DFT results

Crystal, Symmetry, Case, Theory, Remark, Result
Se3V2, "C2/m, #12", "sheet, 2-layer", r²SCAN+D3(BJ), doubtful: the smearing may have much effect on the result, workfunction 5.11 eV
S4Se3Zn7, "R3, #146", "neutral Se_S defect (site 1 of 2), 28-atom supercell, elemental reference states", DFT (r2SCAN), -, defect formation energy 0.33 eV